Simulation summary

Formula; Symmetry; Case; Theory; Remark; Result
Y-doped antipolar orthorhombic Pbca HfO₂ with 12.5% Y on the cation sites and 3.12% charge-compensating O vacancies on the O sites; -; in-plane lattice fixed to the polar phase's (111) plane at 0% biaxial strain, most stable orientation of this phase, one Hf₂₈Y₄O₆₂ special quasirandom structure; HSE06 on r²SCAN+rVV10 geometries; not checked against measurements; energy relative to the polar Pca21 film -1.4 meV per formula unit
amorphous In-Ga-Zn oxide (In:Ga:Zn = 1:1:4); -; "Zn atom (bonded to 4 O; 3.39 Å from the defect) at interstitial H (charge +1; as a hydroxyl; nearest metals Zn at 2.4 Å, Ga at 2.4 Å, Zn at 2.6 Å, In at 2.7 Å and Ga at 3.3 Å)"; r2SCAN meta-GGA; "such values missed their lab check; a learned potential made the glass; includes a lasting rearrangement of the glass"; "quadrupole coupling C_Q of ⁶⁷Zn 33.5 MHz; field-gradient asymmetry η 0.20"
Si4O5N2 on Si(001); -; Si dangling bond (backed by three Si, a model of the Pb1 centre) with Al in place of the Si near the interface, 1.1 Å into the Si from interface 2; TASK; "one site in one model; shallow levels aren't counted"; "stable charge with the Fermi level at the VBM of Si 2 e; stable charge with the Fermi level at the CBM of Si 0.00 e"
gas-phase abstraction MoH2(EtCp)2 + O → MoH(EtCp)2 + OH; -; -; ωB97X-D3(BJ); -; "Mo-H distance (reacting bond in the first reactant) 1.67 Å; Mo-H Mayer bond order (reacting bond in the first reactant) 0.84; Hirshfeld charge on the Mo in the first reactant 0.35 e"
InSb (F-43m) with Ge on 3.12% of the In sites (4.5×10²⁰ cm⁻³); -; periodic array of neutral dopants, at the undoped r2SCAN+rVV10 lattice, no spin-orbit coupling; r2SCAN meta-GGA; "not checked against measurements; the doped cell's gap is inverted"; "shift on doping of the lowest level into which the conduction band edge splits -0.228 eV; spectral weight of the lowest level into which the conduction band edge splits 78 %; shift on doping of the second-lowest level into which the conduction band edge splits 0.391 eV; spectral weight of the second-lowest level into which the conduction band edge splits 18 %"
Ir; Fm3̄m; mode I cleavage on (210), fracture between adjacent planes of atoms initially 0.86 Å apart; PBEsol on rescaled r²SCAN geometries; not checked against measurements; "relaxed work of separation (both faces together, in the 1×1 cell) 7.10 J/m²; rigid work of separation (both faces together, unrelaxed) 7.55 J/m²; peak traction (in rigid separation, estimated at r2SCAN's peak opening) 43.7 GPa"
free-standing (100) film of body-centred-tetragonal ZnO, space group P42/mnm, 6 cation layers thick; -; indexing cell 5.5 × 5.5 × 3.3 Å, surface cell 2×1, H₂O coverage per face: 4 per 36 Å²; r²SCAN on r²SCAN+rVV10 geometries; the same calculation in r2SCAN+rVV10 missed its lab check; "surface energy (mean of both faces, relative to the crystal and free H2O at 0 K) -0.89 J/m2; energy change from the bare film (per H2O taken up, negative if favorable) -0.926 eV"
N-on-O substitutional defect near the amorphous Al₂O₃/amorphous InGa₃Zn₂O₈ heterointerface; -; mixed Ga/In coordination (2 Ga, 1 In), 1.1 Å inside a-InGa₃Zn₂O₈ from interface 1; HSE06 hybrid DFT; "one site in one model; includes a wider rearrangement of the stack; not converged with the cell's size; an unsure charge correction; its depth differs with its charge; this method missed its lab check; includes rebonding"; "vertical level above valence band of amorphous InGa3Zn2O8 (charge +5 to +4) 3.22 eV; relaxation energy after the vertical transition (charge +5 to +4) 1.87 eV; mass-weighted displacement ΔQ between the charge states (+5/+4) 6.7 amu^½ Å"
AlN(101̄0) surface with every topmost Al capped by one NH₂ and every topmost N by one H; -; "C atom (in C5H7O2, which has no bond to the surface; bonded to O and 2 C; one of 2 alike) of reacted acetylacetone (enol) (split into C5H7O2 (with no bond to the surface) and H (on N)), surface coverage 1.08 nm⁻²"; r²SCAN on r²SCAN+rVV10 geometries; other products may be lower; "Bader charge of C (ground state) 0.72 e; Bader charge of C (with the core hole, counting its charge) -0.38 e; adsorbate's gain of Bader electrons with the core hole (which overstates the charge transfer) 0.12"
α-cristobalite SiO₂(101) surface with 4.9 single silanol groups per nm²; -; "band of the O-H stretch of weakly hydrogen-bonded OH bonded to Si (the lower in wavenumber of 2 such; 2 modes per cell) at the reacting site before the step O-H* + HfI4 → O-HfI3* + HI, slab model with a cell area of 1.6 nm²"; DFT (PBEsol); -; mean length of the stretching bonds 0.985 Å
HfC; Fm-3m; Zn migration by the vacancy mechanism, on Hf's site, paired with a vacancy of Hf; RPBE on r²SCAN geometries; "not checked against measurements; activation energies built on it missed their lab check"; "migration barrier (in all three dimensions) 5.29 eV; top of the highest hop in which the guest moves (above the lowest guest-vacancy pair) 2.54 eV"
initially bare monoclinic WO3(001), after replacing 2.8 O per nm² by 2 Br each; -; reaction O(surface) + Br2(g) → 2 Br(surface) + 1/2 O2(g), 1.08 nm² cell; rev-vdW-DF2//r²SCAN+rVV10; not checked against measurements; mean reaction energy (from zero up to this coverage) 0.90 eV
hydroxylated hexagonal La2O3(0001), with 10.0 OH per nm²; -; "Cl atom (in Cl3Si; bonded to Si; one of 3 alike) of reacted SiCl4 (split into Cl3Si (on O) and Cl (on La)), coverage 0.83 per nm²"; r²SCAN ΔSCF on r²SCAN+rVV10 geometries; "not checked against measurements; one of several forms of this termination; the surface is metastable, as it has a lower form; other products may be lower; a little less sure, as it converged slowly"; "core-level Cl 2p3/2 binding-energy shift (relative to Cl bonded to Si in gaseous SiCl4) -2.90 eV; final-state (screening) part of the Cl 2p3/2 shift (relative to Cl bonded to Si in gaseous SiCl4) -1.04 eV"
bare Al(111); -; reaction TiCl4 → TiCl3* + Cl* (dissociative adsorption), 1.10 nm² cell; RPBE//r²SCAN+rVV10; "not checked against measurements; a structure isn't fully relaxed"; adsorption energy before reaction (negative if bound) 0.09 eV
HfZrO₄; Pc; carbon-titanium pair (C_O–Ti_Hf), polar orthorhombic phase, Hf and Zr in alternate (001) planes, charge +1, spin 1/2, on the O site with 2 Hf and 1 Zr at a mean 2.11 Å, about C1 symmetry, nucleus: Zr with 6 O at 2.03 to 2.28 Å and 1 C at 2.59 Å, 2.59 Å from the atom with the most spin; r²SCAN on HSE06 geometries; "hardly checked against measurements for such a metal; this charge is never the stable one; the isotropic part is numerically unsure by about 3 MHz; the isotropic part lacks core polarization; in a test radical the isotropic part was over 25% off the all-electron value"; isotropic ⁹¹Zr hyperfine coupling a -64.9 MHz
CHCNH* on Al/Cu-terminated η2-CuAl(001), Miller indices in the b < c < a setting; -; -; rev-vdW-DF2; this method missed its lab check; formation energy (against CH4(g), NH3(g) and H2(g)) 2.78 eV